| Compound | Symmetry | Functional | Remark | Result |
|---|---|---|---|---|
| MnRaO₃ | P6₃/mmc | r²SCAN+U shifted to the HSE06 gap | - | n(E ⊥ c) at 589 nm 2.14; real part of the refractive index for E ∥ c at 589 nm 2.41 |
| cubic HoKRb₂F₆ | - | DFT-r2SCAN | 4f levels left out | energy above the ground-state hull 29 meV/atom; mass density 4.05 g/cc |
| Pt₆VSb | P4/mmm | DFT-r2SCAN | - | mean V Bader volume 9.3 Å^3; mean Pt Bader volume 16.9 Å^3; mean Sb Bader volume 15.2 Å^3 |
| Ag₄TiSc₅ | P4/mmm | DFT-r2SCAN | - | V/N 20.2 Å³ per atom |
| Sc2Rh5Ga | Pbam | DFT-r2SCAN | - | V/N 14.8 Å³ per atom |
| MgAg2Sn | P4/mmm | DFT-r2SCAN | - | 400–700 nm absorption cross section per volume of a sphere in water in the small-particle limit 9.3 μm²/μm³; 700–1350 nm absorption cross section per volume of a sphere in water in the small-particle limit 3.9 μm²/μm³ |
| Au₃Pd₂Np | Imm2 | DFT-r2SCAN | - | ρ × λ (worst axis) 42.3 ×10⁻¹⁶ Ω m² |
| Al₈AuY₂ | P4/mmm | DFT-r2SCAN | - | Y 4d partial density of states at the Fermi level per eV per Y atom 0.51; Au 5d partial density of states at the Fermi level per eV per Au atom 0.079; Al 3p partial density of states at the Fermi level per eV per Al atom 0.25 |